Computed values

crystal & space group & case & method & remark & result \\
\hline
a-SiO$_2$ (4.1 OH/nm²) & - & reaction [C2H3O2]* + MoOCl4 → Cl* + [C2H3O2]MoOCl3 at a full inhibitor layer of acetic acid (bound by AcOH + OH* → C2H3O2* + H2O; 3.4 per nm²), less one molecule per cell,, 1.45 nm² cell, gas at 10 Pa & transition-state theory on HSE06-D3(BJ)//r2SCAN+rVV10 & not checked against measurements; from a constrained structure, not a true saddle; one patch of a glass that a learned potential made; the slab has a lower form; with estimated vibrations & log10 of the net rate per site in s⁻¹, ignoring competing reactions (250 °C) -10.7; log10 of the net rate per site in s⁻¹, ignoring competing reactions (400 °C) -8.4; log10 of the net rate per site in s⁻¹, ignoring competing reactions (550 °C) -6.9 \\
adsorbate-free (-111) face of monoclinic-phase HfO$_2$ & - & band of the antisymmetric C-H stretch of CH3 bonded to N (the lower in wavenumber of 2 such; one mode per cell) at the reacting site after the step SiMe3(NMe2) → SiMe3* + NMe2*, 1.3 nm² cell & r2SCAN+rVV10 & such values missed their lab check in r2SCAN+rVV10; the product may have lower forms & harmonic wavenumber 2999 cm-1; anharmonic wavenumber (Morse estimate) 2874 cm-1; harmonic wavenumber with D in place of H 2219 cm-1 \\
low-density a-InGaZnO$_4$ (ρ = 5.53 g/cm³) & - & Zn atom (bonded to 4 O and 1 H; to 4 O without the defect; 2.02 Å from the defect) at interstitial H (charge -1; as H on metal; nearest metals Ga at 1.6 Å, Zn at 2.0 Å, Ga at 2.6 Å, Zn at 3.1 Å and In at 3.2 Å) & LAK on r2SCAN geometries & such values missed their lab check; a learned potential made the glass; usually not the lowest form at this charge & quadrupole coupling C_Q of ⁶⁷Zn -23.3 MHz \\
an isolated pair of neutral In and Bi atoms & - & lowest electronic state found, spin-unrestricted & scalar-relativistic r2SCAN & - & net number of unpaired spins (1.1 Å apart) 0.00; net number of unpaired spins (1.2 Å apart) 0.00; net number of unpaired spins (1.3 Å apart) 0.00; net number of unpaired spins (1.4 Å apart) 0.00; net number of unpaired spins (1.5 Å apart) 0.00; net number of unpaired spins (1.6 Å apart) 0.00 \\
Si(100) slab with Cl surface coverage of 8.5 atoms per square nanometre, built from the bare p(2×2) surface with buckled dimers & - & reaction 1/2 Cl2(g) → Cl(surface), 1.18 nm² cell & r2SCAN+rVV10 & this method missed its lab check on metals; a rebuilt layer, which a real surface needn't reach & mean reaction energy (from zero up to this coverage) -2.47 eV; mean reaction energy (from 6.8 per nm² up to this coverage) -0.96 eV \\
tetragonal (P42/nmc) HfO2 with La on 6.25% of the cation sites and compensating vacancies on 1.56% of the O sites & - & clamped to the polar phase's (111) plane at 0% biaxial strain, in its own lowest orientation, one quasi-random Hf30La2O63 cell & GGA-PBEsol & not checked against measurements; the tetragonal cell is distorted, and is tetragonal only on average & shortest edge of the pseudocubic cell 5.108 Å; middle edge of the pseudocubic cell 5.115 Å; longest edge of the pseudocubic cell 5.158 Å \\
gallium arsenide (GaAs) & - & H–vacancy defect pair (H$_{\mathrm{i}}$–V$_{\mathrm{Ga}}$), charge -2, atom: Ga with 4 As at 2.41 to 2.49 Å, 3.9 Å from the defect & PBEsol ΔSCF on r2SCAN geometries & such values missed their lab check, which had only other elements; one k-point can split like atoms by about 0.3 eV & core-level Ga 2p binding-energy shift (relative to the perfect crystal) -0.58 eV \\
clean Co(0001) surface & - & reaction Ru(EtCp)2 → C14H17Ru* + H* (by C-H scission; Ru(EtCp)2 = bis(ethylcyclopentadienyl)ruthenium) at a full inhibitor layer of acetylacetone (enol) (bound by Hacac → C5H7O2* + ½ H2; 2.7 per nm²), 1.47 nm² cell, gas at 10 Pa & transition-state theory on optB88-vdW//r2SCAN+rVV10 & not checked against measurements; the inhibitors move aside, over an unknown barrier; with estimated vibrations & Arrhenius activation energy of the reaction from the adsorbed state (250 °C) 2.64 eV; log10 of the rate constant of the reaction from the adsorbed state in s⁻¹ (250 °C) -12.3; log10 of the reverse rate constant in s⁻¹ (250 °C) -1.5; log10 of the reaction probability per collision (250 °C) -22.5 \\
wurtzite AlN & P63mc & vacancy of N, charge -2, spin 1/2, about Cs symmetry, nucleus: N with 4 Al at 1.87 to 2.02 Å, 2.02 Å from the atom with the most spin, mean of 2 alike & r2SCAN on HSE06 geometries & the sign means little, as η is near 1 & quadrupole coupling eQVzz/h of ¹⁴N -0.40 MHz \\
rock-salt yttrium bismuthide & - & r2SCAN structure & GGA-PBEsol & without dispersion, so weakly bound layers or chains may lie too far apart & mean Fermi velocity 7.18 ×10⁵ m/s \\
amorphous In-Ga-Zn oxide (In:Ga:Zn = 2:1:1) & - & O atom (bonded to 2 In and 1 Zn; 3.16 Å from the defect) at an O vacancy holding two H (charge 0; as two H on metals; the missing O was bonded to 4 In; nearest metals In at 1.9 Å, In at 2.4 Å, In at 2.6 Å, In at 3.5 Å and In at 3.6 Å) & HSE06 on r2SCAN geometries & such values missed their lab check; a learned potential made the glass; includes a lasting rearrangement of the glass & quadrupole coupling C_Q of ¹⁷O 5.20 MHz \\
SiCl$_3$I on CsCl-structured RuSi(110), mixed Ru/Si termination & - & - & r2SCAN+rVV10//rev-vdW-DF2 & the same calculation in rev-vdW-DF2 missed its lab check on binding energies & harmonic free energy of adsorption at 10 Pa (200 °C) 0.44 eV; harmonic free energy of adsorption at 10 Pa (300 °C) 0.69 eV; harmonic free energy of adsorption at 10 Pa (400 °C) 0.94 eV \\
Al-substituted polar orthorhombic HfO$_2$ with Al on 6.25% of cation sites and 1.56% of the O sites vacant to compensate it & - & (111) film at -1% biaxial strain, one quasi-random Hf30Al2O63 cell & GGA-PBEsol & not checked against measurements & mean static permittivity (at fixed strain) 24.2; static permittivity normal to the film (at fixed strain) 25.6; mean optical permittivity 5.03; static permittivity along the long axis a (at fixed strain) 19.8; static permittivity along b (at fixed strain) 24.3; static permittivity along the polar axis c (at fixed strain) 28.5 \\
lone Ir adatom on an Au-doped Ir(111) surface (1/4 of top-layer sites substituted) & - & - & GGA-PBEsol & the same calculation in r2SCAN+rVV10 missed its lab check on metal adatoms; the added element's arrangement is assumed & adsorption energy from the free atom (negative if bound) -6.326 eV \\
tantalum at the [1-10] tilt Σ11 (113) symmetric coincidence-site-lattice grain boundary in FCC Rh & - & one solute atom per 0.84 nm² & r²SCAN & only its sign was checked against measurements & Rice-Wang change in the work of separation per solute atom (negative if embrittling) (solute left where the cleavage finds it) 0.03 eV; change in the work of separation per area (solute left where the cleavage finds it) 0.01 J/m² \\
wurtzite GaN with Y on 16.7% of the cation sites & - & (0001) film at -3% biaxial strain, one quasi-random Ga40Y8N48 cell & DFT-LDA & not checked against measurements & lattice constant a 3.159 Å; lattice constant c 5.332 Å \\